Calculations on a (010) slab of Ca2PN3 in Cmce (top layer Ca, then N) with DFT (r2SCAN) yield an energy of filled surface states above the top of the valence band of 0.10 eV and a tensile surface stress τ averaged over in-plane directions of 1.7 N/m.
With DFT (r2SCAN), we obtain for a (010) slab of LiSrP3O9 in P-1 (top layer O, then O, O and P) an energy of filled surface states above the top of the valence band of 0.61 eV and a tensile surface stress τ averaged over in-plane directions of 0.9 N/m.
Calculations on the H(i) defect in SrGa2O4 in P2_1/c with DD-RSH-CAM yield a (1-/1+) defect level above the top of the valence band of 5.46 eV and a (1-/1+) defect level below the bottom of the conduction band of 1.16 eV.
Calculations on the Y(Al) defect in 2H-AlN with r2SCAN with HSE06 band edges yield a (0/1+) defect level above the top of the valence band of 0.48 eV and a (0/1+) defect level below the bottom of the conduction band of 5.11 eV.
With r2SCAN+U, we obtain for the (101) surface of MgNiO2 in I41/amd (ending in NiO over MgO) a sphere-integrated magnetisation of the outermost nickel atoms of 1.59 μB.
Calculations on Y on Th's site in SrThBr6 in Pmma (in the growth that favours it most) with r2SCAN+rVV10 with HSE06 band edges (remark: further charges may be stable) yield a ΔH_f (E_F = E_VBM + E_g/2) of 0.43 eV.
Calculations on a (010) slab of GdNbO4 in C2/c (top layer 2 O, then Gd) with DFT (r2SCAN) yield a tensile surface stress τ averaged over in-plane directions of 1.2 N/m.
With DFT (r2SCAN), we obtain for the (11-20) surface of K2GeF6 in P63mc (ending in 2 F over K2GeF2) a γ_surf of 0.3 J/m^2.